Simulation summary

PBEsol gives Pb substituting for Fe in B2 CoFe in Pm-3m (1 in 16) a N(E) within ~0.4 eV of E_F of 0.876 states/eV per atom, a spin polarization P close to the Fermi level of -61.75 %, a net μ_spin per cell of 67.5 Bohr magnetons and a maximum spin magnetic moment on a single atom of 2.737 Bohr magnetons. r2SCAN predicts that Ga_Zn (site 1 of 2) in MgTiRh4Zn2 intermetallic in P4/mmm, #123 (substituted fraction x = 1/8) has a N(E) within ~0.4 eV of E_F of 0.348 states/eV per atom. PBEsol gives LaAl intermetallic in Cmcm, #63 a N(E) within ~0.4 eV of E_F of 0.684 states/eV per atom. MGGAC gives Ba2Au5Ag5 intermetallic in Pmmm, #47 a N(E) within ~0.4 eV of E_F of 0.398 states/eV per atom. LDA predicts that Bi_Pt (next to 1 S, 1 Se and 4 Te) in Pt4SSe4Te3 in P1, #1 (substituted fraction x = 1/8) has a N(E) within ~0.4 eV of E_F of 0.347 states/eV per atom. r2SCAN predicts that Se substituting for S in Sc4InS2 in P21/m (1 in 8) has a N(E) within ~0.4 eV of E_F of 0.609 states/eV per atom. r2SCAN gives Ti2TaP in Cmcm a N(E) within ~0.4 eV of E_F of 0.649 states/eV per atom, a G_H of 96.57 GPa, a polycrystalline Young's modulus (Hill) of 246.1 GPa, a Poisson's ratio (Hill) of 0.274, an isotropic aggregate V_P of 6.124 km s⁻¹ and a transverse elastic wave velocity in the polycrystal of 3.416 km s⁻¹. r2SCAN gives Mo_Zr in ZrNi2P2 (zirconium nickel phosphide) in I4/mmm, #139 (substituted fraction x = 1/5) a N(E) within ~0.4 eV of E_F of 0.393 states/eV per atom. PBEsol+SOC predicts that Rh4Ni intermetallic in C2/m, #12 has a N(E) within ~0.4 eV of E_F of 1.477 states/eV per atom, a maximum spin magnetic moment on a single atom of 0.442 Bohr magnetons and a highest atom-resolved orbital moment m_L in absolute value of 0.034 Bohr magnetons. r²SCAN+rVV10 predicts that Sn substituting for Bi in La5Cu2Bi in I4/mcm (1 in 4) has a N(E) within ~0.4 eV of E_F of 1.104 states/eV per atom. v2-sregTM gives MnRuP4 (manganese ruthenium phosphide) in P2/m, #10 a N(E) within ~0.4 eV of E_F of 0.288 states/eV per atom, a spin polarization P close to the Fermi level of -83.39 % and a maximum spin magnetic moment on a single atom of 1.097 Bohr magnetons. PBEsol gives Ti_Sc (next to 3 As, 3 Ga and 2 Sc) in Sc10Ga3As3 (scandium gallium arsenide) in P-62m, #189 (10% Ti doping) (remark: doubtful: the average over energy may be far from the value at the Fermi level itself, and can even change the other way) a N(E) within ~0.4 eV of E_F of 0.821 states/eV per atom.